Computed values

crystal, symmetry, case, functional, result
TiNb2C2, C2/c, (11-1) surface, "RPA, on RPBE's structures", E_ads^RPA(CO) -1.89 eV
ZnTeO₄, "P2/c, monoclinic", -, r2SCAN, bulk modulus 148 GPa
Bi15Sc16TaS48, R3, -, HSEsol, density 5.03 g cm⁻³; energy relative to the most stable decomposition products 71 meV atom⁻¹
Sc₃GaN, "Pm-3m, cubic", -, r2SCAN, "r2SCAN square-wire resistivity ρ (w = 8 nm, T = 300 K) 49.4 μΩ·cm"
AgMg2AlTe4, I-42m, -, r2SCAN, cell volume per atom 32.4 Å^3/atom
Y₂AgS, "R-3m, rhombohedral", (10-14) surface plane, r2SCAN, surface energy 0.81 J/m²
Mn₂Fe₃Al₄, "P1, triclinic", -, r2SCAN, formation energy per atom -0.23 eV/atom
MgZn₃Te₄, "I-42m, tetragonal", -, r2SCAN+rVV10, cell volume per atom 29.5 Å^3/atom